Computed values

Formula; Space group; Method; Remark; Result
ZrTiMoN3; P3m1; DFT (PBEsol); -; "density 7.473 g/cm³; mean NN distance 2.152 angstrom; a-axis lattice constant 3.068 angstrom; lattice constant c 7.553 angstrom; average Mo-site bond length (6 nearest neighbors) 2.166 angstrom"
SnGe; P63mc; r2SCAN+SOC; doubtful: it includes the strain energy of another functional's geometry; formation energy per atom 0.05 eV atom⁻¹